According to LMBJ, cubic Rb<sub>3</sub>RhH<sub>6</sub> (Fm-3m) has an electron effective mass of 0.73 electron masses.

According to optB88-vdW, trigonal ordered In<sub>0.5</sub>Al<sub>0.5</sub>P<sub>0.5</sub>As<sub>0.5</sub> (P3m1) has an electron effective mass of 0.06 electron masses.

At the r²SCAN+D3(BJ) level, triclinic C<sub>16</sub>H<sub>22</sub>Br<sub>6</sub>F<sub>2</sub>N<sub>2</sub>Sn (P-1) shows an electron effective mass of 2.57 electron masses.

At the HSE06+D3(BJ) level, monoclinic C<sub>10</sub>H<sub>10</sub>F<sub>6</sub>IN<sub>2</sub>P (C2/m) (remark: doubtful) shows an electron effective mass of 2.30 electron masses.

At the r²SCAN+D3(BJ) level, C10H10O4Te2 (P-1) shows an electron effective mass of 1.31 electron masses.

According to GGA-PBEsol, Ba3P2O2S6 (P-3m1) has an electron effective mass of 0.50 electron masses.

At the r²SCAN level, monoclinic Ba<sub>2</sub>Cu<sub>2</sub>Cd<sub>2</sub>Te<sub>5</sub> (C2/m) shows an electron effective mass of 0.19 electron masses.

At the revTPSS level, monoclinic ScOI (C2/m) shows an electron effective mass of 1.50 electron masses.

At the LAK level, CdHfN2 (I41/amd) shows an electron effective mass of 0.24 electron masses.

According to r²SCAN, Sr4BaS5 (I4/mmm) has an electron effective mass of 0.45 electron masses.

At the HSE level, layered perovskite K<sub>2</sub>SrTa<sub>2</sub>O<sub>7</sub> (-3% uniaxial deformation along [110], cell otherwise fixed) shows an electron effective mass of 0.43 electron masses.

At the TASK level, orthorhombic Al4ZrGeS10 (Amm2) (-0.5% biaxial strain in the (100) plane) (remark: doubtful) shows an electron effective mass of 1.25 electron masses.

According to GGA-PBEsol, Sc3Ga3WO12 (R3) (remark: doubtful) has an electron effective mass of 3.21 electron masses.

According to PBEsol+U, orthorhombic CuAgSb<sub>2</sub>O<sub>4</sub> (Pmn2<sub>1</sub>) has an electron effective mass of 0.75 electron masses.

At the r²SCAN+D3(BJ) level, Pd4Te3SeBr8 (Cm) (remark: doubtful) shows an electron effective mass of 0.69 electron masses.

At the r²SCAN level, trigonal Li<sub>2</sub>AgF<sub>3</sub> (P-3m1) (P = 4.5 GPa) (remark: doubtful: two programs disagree under PBEsol) shows an electron effective mass of 1.20 electron masses.

At the r²SCAN+rVV10 level, triclinic C<sub>6</sub>H<sub>10</sub>Cl<sub>4</sub>N<sub>4</sub>Pt (P-1) (P = 1 GPa) shows an electron effective mass of 2.61 electron masses.

At the r²SCAN+D3(BJ) level, C5FeO5 (C2/c) (+2.4% biaxial strain in the (100) plane, other dimensions held) shows an electron effective mass of 4.11 electron masses.

According to HSE12s+SOC, CH4N2S (P21212) has an electron effective mass of 1.15 electron masses.

At the rev-vdW-DF2 level, Ge2SeTe (Cm) shows an electron effective mass of 0.23 electron masses.

According to GGA-PBEsol, Ga2Al8P4Sb5As (C2) (+1% biaxial strain in the (001) plane) has an electron effective mass of 0.16 electron masses.

According to r²SCAN+D4, CO<sub>2</sub> phase I has an electron effective mass of 0.70 electron masses.

At the HSE06+D3 level, cubic Kr (Fm-3m) shows an electron effective mass of 0.53 electron masses. Measurements on Kr (solid, Fm-3m) find an electron mass of 0.5 m_e (from Wannier series of methyl iodide impurity, impurity absorption spectra).

At the r²SCAN level, Al7P4As3 (R3m) shows an electron effective mass of 0.33 electron masses.